Calculated properties

We ran r2SCAN+rVV10 on the (100) surface of KSrPS4 (Pnma) (ending in K over S) and found that its half the trace of the surface stress tensor (tensile positive) is 0.1 N/m.
When a (110) slab of zincblende HgTe (outermost layer HgTe, subsurface HgTe) is calculated with r2SCAN+rVV10, the half the trace of the surface stress tensor (tensile positive) is 0.4 N/m.